First-principles data

Ni3Si [Pm-3m], interstitial C, most stable site, C next to 6 Ni
functional: DFT-r2SCAN
vibrational energy ħω of C in the fixed host (lowest of three modes): 95 meV
vibrational energy ħω of C in the fixed host (middle of three modes): 95 meV
vibrational energy ħω of C in the fixed host (highest of three modes): 95 meV

CuAl<sub>2</sub> (copper dialuminide) [I4/mcm], C bound to the Al vacancy, nearest neighbors of C: 4 Al
functional: DFT-r2SCAN
vibrational energy ħω of C in the fixed host (lowest of three modes): 58 meV
vibrational energy ħω of C in the fixed host (middle of three modes): 60 meV
vibrational energy ħω of C in the fixed host (highest of three modes): 90 meV

NiAl (nickel monoaluminide) [Pm-3m], C bound to the Al vacancy, C coordinated by 5 Ni and 1 Al, host Ni displaced from the lattice sites
functional: DFT-r2SCAN
vibrational energy ħω of C in the fixed host (lowest of three modes): 57 meV
vibrational energy ħω of C in the fixed host (middle of three modes): 71 meV
vibrational energy ħω of C in the fixed host (highest of three modes): 96 meV

Ni2Al3 [P-3m1], C trapped at a vacancy of Al, the lowest of the inequivalent Al sites, C next to 4 Ni and 1 Al
functional: DFT-r2SCAN
vibrational energy ħω of C in the fixed host (lowest of three modes): 24 meV
vibrational energy ħω of C in the fixed host (middle of three modes): 34 meV
vibrational energy ħω of C in the fixed host (highest of three modes): 44 meV